Simulation summary

3C-SiC (space group F-43m), B on C's site next to B on C's site, 3C polytype, charge -1, spin 1/2, about C2v symmetry, nucleus: Si with 2 C at 1.88 Å and 2 B at 1.96 to 1.97 Å, 1.96 Å from the atom with the most spin
functional: DD-PBE0 on HSE06 geometries
site spin magnetisation (Voronoi-cell integration): 0.107 electrons

HfZrO4 (space group #7), pair made of a La dopant on a Zr site and a Si dopant on a Hf site, polar orthorhombic phase, Hf and Zr in alternate (001) planes, charge 0, spin 1/2, about C1 symmetry, nucleus: Hf with 7 O at 2.09 to 2.32 Å, 3.44 Å from the atom with the most spin
functional: r2SCAN on HSE06 geometries
remark: a lower, rearranged state exists
site spin magnetisation (Voronoi-cell integration): -0.003 electrons

baddeleyite (ZrO2), Tc dopant on a Zr site, charge +1, spin 1, about C1 symmetry, nucleus: Tc with 7 O at 1.92 to 2.17 Å, part of the defect and with the most spin
functional: DFT-HSE06
site spin magnetisation (Voronoi-cell integration): 1.610 electrons
s contribution to the site's PAW-sphere spin magnetisation: 0.007 electrons
site-projected net spin of p character (PAW sphere): 0.009 electrons
integrated d spin density inside the atomic PAW sphere: 1.535 electrons
f-projected spin magnetization within the atom's PAW sphere: 0.001 electrons

monoclinic HfO2, pair made of an Y dopant on a Hf site and a Zr dopant on a Hf site, charge 0, spin 1/2, about C1 symmetry, nucleus: Hf with 7 O at 2.04 to 2.21 Å, 2.14 Å from the atom with the most spin
functional: DFT-HSE06
site spin magnetisation (Voronoi-cell integration): -0.014 electrons
s contribution to the site's PAW-sphere spin magnetisation: -0.001 electrons
site-projected net spin of p character (PAW sphere): -0.001 electrons
integrated d spin density inside the atomic PAW sphere: -0.014 electrons

wurtzite AlN (space group #186), pair made of a Hf dopant on an Al site and a Zr dopant on an Al site, charge -1, spin 1/2, about Cs symmetry, nucleus: Zr with 5 N at 2.11 to 2.67 Å, part of the defect and with the most spin
functional: DD-PBE0 on HSE06 geometries
site spin magnetisation (Voronoi-cell integration): 0.303 electrons

diamond cubic Si, pair made of a substitutional Zn dopant and Ni at an interstitial site, charge -1, spin 1/2, about Cs symmetry, nucleus: Ni with 5 Si at 2.30 to 2.34 Å and 1 Zn at 2.38 Å, part of the defect and with the most spin
functional: DD-PBE0 on HSE06 geometries
site spin magnetisation (Voronoi-cell integration): 0.231 electrons

tetragonal rutile SnO2, Co dopant on a Sn site, charge 0, spin 1/2, about D2h symmetry, nucleus: Sn with 6 O at 2.05 to 2.08 Å, 3.15 Å from the atom with the most spin, mean of 2 alike
functional: r2SCAN on HSE06 geometries
site spin magnetisation (Voronoi-cell integration): -0.002 electrons

A-type La2O3, pair made of a Zr dopant on a La site and the O vacancy, charge -2, spin 3/2, on the O site with 4 La at a mean 2.39 Å, about C3v symmetry, nucleus: Zr with 3 O at 2.06 Å, part of the defect, 3.42 Å from the atom with the most spin
functional: DD-PBE0 on HSE06 geometries
site spin magnetisation (Voronoi-cell integration): 0.331 electrons